Q: What does DFT (PBE) give for VCo3N (space group #221) (biaxially strained by +1.5% in the (001) plane, cell otherwise fixed)?
A: The theoretical energy band gap is 0.00 eV.

Task: estimate the DFT (PBEsol) result for CoCaCr4O8 (space group F-43m) (remark: not the ground state; doubtful: the gap is so narrow that the bands may be crossed or inverted).
Answer: theoretical energy band gap 0.03 eV

Q: What does WC give for Ta2NbSi6 (space group #21) (shear strain of +6.75% between the [100] and [001] directions)?
A: The theoretical energy band gap is 0.00 eV.

Task: estimate the HSEsol result for Mg3ZnO4 (space group #221).
Answer: theoretical energy band gap 3.86 eV

Q: What does HSE06@PBE give for Ba2HgZnO4 (space group #3)?
A: The theoretical energy band gap is 2.90 eV.

Task: estimate the GW (G0W0@LDA) result for h-BN (+1% (0001) biaxial strain).
Answer: theoretical energy band gap 4.81 eV
In experiments on unstrained BN (hexagonal, P63/mmc), the band gap is 5.95 eV (single crystal, direct, estimated from experiment).

Task: estimate the PBE0@PBE result for Pb2ZrSnO6 (space group #160) (-1.6% (0001) biaxial strain) (remark: doubtful: the step to a band edge, which was taken from another method's bands, may not hold here).
Answer: theoretical energy band gap 5.06 eV

Task: estimate the PBE+D3(BJ) result for MgCu3S4 (space group #99).
Answer: theoretical energy band gap 0.00 eV

Task: estimate the HSE06 hybrid DFT result for Y3GaN4 (space group #166).
Answer: theoretical energy band gap 1.69 eV

Task: estimate the HSE06@PBE result for GeSi2N4 (space group #6).
Answer: theoretical energy band gap 5.37 eV

Task: estimate the AM05 result for HfSnO4 (space group Cm).
Answer: theoretical energy band gap 2.50 eV

Task: estimate the DFT (PBEsol) result for AuAgAl4 (space group Cccm) (on the lattice of AuCuAl4).
Answer: theoretical energy band gap 0.00 eV

Q: What does HSE06@PBE give for a two-dimensional structure of Pb2Si4As3P3?
A: The theoretical energy band gap is 1.44 eV.

Task: estimate the GW (G0W0@PBE) result for RbNbO3 (space group #6) (constrained to the KNbO3 lattice).
Answer: theoretical energy band gap 3.12 eV

Q: What does GFN1-xTB (tight binding) give for SiGe (space group #12) (-1.5% (100) biaxial strain) (remark: doubtful: the gap is so narrow that the bands may be crossed or inverted)?
A: The theoretical energy band gap is 0.14 eV.
In experiments on Si0.5Ge0.5 (alloy, amorphous), the optical gap is 1.45 eV (film, hydrogenated a-Si,Ge:H, about 50 at.% Ge, glow discharge, Tauc plot).

Q: What does PBE0@PBE give for Hg2ZnTe3 (space group #5) (+2% (001) biaxial strain)?
A: The theoretical energy band gap is 1.83 eV.